* ordered Ta0.5Nb0.5As0.5P0.5 [Cm, no. 8], uniaxial strain ∥ [010]: +2.4%, transverse dimensions constant: SevenNet-l3i5 (machine-learned potential) energy relative to the unstrained cell 8.793 meV/atom, uniaxial stress, positive in tension 6.787 GPa
* Ba2ScMn3O7 [Pmmm]: PBE+U largest spin moment on one atom 4.300 μB